Calculated properties

With DFT (r2SCAN), we obtain for ZrHg2In in P4/mmm an average Bader charge of Zr of 1.41 e, an average Bader charge of Hg of -0.67 e and an average Bader charge of In of -0.06 e.
Calculations on PaWO4 in I-4m2 with r²SCAN+U yield an average Bader charge of Pa of 2.95 e, an average Bader charge of W of 2.08 e and an average Bader charge of O of -1.26 e.
Calculations on ScAuAl in P6̄2c with DFT (r2SCAN) yield an average Bader charge of Sc of 1.63 e, an average Bader charge of Au of -2.91 e and an average Bader charge of Al of 1.28 e.
Calculations on NaLi₃FeH₆ in R3̄m with DFT (r2SCAN) yield an average Bader charge of Na of 0.85 e, an average Bader charge of Li of 0.87 e, an average Bader charge of Fe of 0.27 e and an average Bader charge of H of -0.62 e.
Calculations on Sr₁₂P₅N₂ in C2/m with r²SCAN+rVV10 yield an average Bader charge of Sr of 1.27 e, an average Bader charge of P of -2.21 e and an average Bader charge of N of -2.03 e.
Calculations on GaP₂O₆F in C2/c with DFT (r2SCAN) yield an average Bader charge of Ga of 2.21 e, an average Bader charge of P of 3.91 e, an average Bader charge of O of -1.54 e and an average Bader charge of F of -0.79 e.
With DFT (r2SCAN), we obtain for Zr₄PtC₂ in Cmcm an average Bader charge of Zr of 1.67 e, an average Bader charge of Pt of -2.36 e and an average Bader charge of C of -2.16 e.
With DFT (r2SCAN), we obtain for MgTiCoRh in F-43m an average Bader charge of Mg of 1.58 e, an average Bader charge of Ti of 1.40 e, an average Bader charge of Co of -1.02 e and an average Bader charge of Rh of -1.95 e.
With DFT (r2SCAN), we obtain for LiNdGe in P-62m an average Bader charge of Li of 0.85 e, an average Bader charge of Nd of 1.40 e and an average Bader charge of Ge of -2.24 e.
Calculations on Cs₂GaP₃O₁₀ in P2₁/c with DFT (r2SCAN) yield an average Bader charge of Cs of 0.92 e, an average Bader charge of Ga of 2.14 e, an average Bader charge of P of 3.87 e and an average Bader charge of O of -1.56 e.
With r²SCAN+U, we obtain for V2F7 in C2/c an average Bader charge of V of 2.31 e and an average Bader charge of F of -0.66 e.
With DFT (r2SCAN), we obtain for Ru₅Al₄Si in P4/mmm an average Bader charge of Ru of -1.83 e, an average Bader charge of Al of 2.08 e and an average Bader charge of Si of 0.79 e.